At the vdW-DF-cx level, ordered Cd₀.₂₅Zn₀.₇₅S₀.₅Te₀.₅ (space group R3m) shows a mean atomic volume of 24.9 Å^3/atom. According to r2SCAN, K2NiF4-type barium orthostannate (sheared by +4.5% between the [001] and [100] axes) (remark: without LO-TO splitting) has a highest phonon wavenumber at q = 0 (without LO–TO splitting) of 605 cm⁻¹. At the r2SCAN level, molybdenum (+1.6% (111) biaxial strain) shows a resistivity ρ at 300 K of 5.8 uOhm cm. In experiments on unstrained Mo (Im-3m), the resistivity is 5 μΩ cm. According to PBEsol, MAX-phase Ti₂GaN (constrained to the Ti₂AlN lattice) has a resistivity ρ at 300 K of 20.6 uOhm cm. According to PET-OMAD-S (machine-learned potential), Ba3Sr3As4P2 (space group P-62m) has a G_VRH of 20.44 GPa, a VRH Young's modulus of 52.34 GPa, an elastic stiffness constant C11 of 63.84 GPa, an elastic stiffness constant C12 of 29.15 GPa, an elastic stiffness constant C13 of 27.23 GPa and an elastic stiffness constant C33 of 62.18 GPa. According to r2SCAN, RbTlSe (space group R3m) has an average electron effective mass of 0.49 m₀. According to PBEsol, Ta₂W₂Cu (space group I4/mmm) has an elastic stiffness constant C33 of 306.3 GPa, an elastic stiffness constant C44 of 99.73 GPa, a direction-averaged Drude plasma frequency of 4.231 eV, an intraband plasma energy for polarisation parallel to the basal plane of 4.551 eV, a ħω_p,c of 3.505 eV and a direction-averaged ρλ of 12.68 10⁻¹⁶ Ω m². At the MACE-MPA-0 (machine-learned potential) level, NiAs-type magnesium selenide shows a total energy per atom referenced to the wurtzite (B4) structure of 26.66 meV atom⁻¹.